## CuI in Pnma
HSE06+D3 results
formation energy per atom: -0.21 eV/atom
observed: CuI (F-43m): formation enthalpy = -67.8 kJ/mol (298.15 K)

## NaLiPtSn(111) slab in F-43m
r²SCAN results
surface energy per unit area: 0.47 J/m²

## ScOCl in R-3m, (0001) surface
r²SCAN results
IE (semilocal DFT): 8.25 eV
CBM depth below vacuum (semi-local functional): 4.24 eV

## AlGa<sub>3</sub>Sb<sub>4</sub> strained by −1% and capped with In<sub>4</sub>PAs<sub>3</sub>, cation layer first
GGA-PBEsol results
abs(ε<sub>barrier</sub>): 0.456 %

## perovskite strontium germanate
r²SCAN results
formation energy per atom: -2.44 eV/atom

## PbI2 in R3m
r2SCAN+rVV10 results
density ρ: 6.08 g/cm^3
ΔE vs. competing phases: 43 meV atom⁻¹
atomization energy per atom: 2.69 eV/atom
observed: PbI2 (P-3m1): density = 6.2 g/cm³ (300 K), cohesive energy = 140.5 kcal/mol (298 K)

## MgRh<sub>3</sub>Te<sub>6</sub> in Pc
r²SCAN results
atomic volume: 23.8 A^3/atom

## RaPdZn in P4/nmm, (001) surface
r²SCAN results
WF: 2.04 eV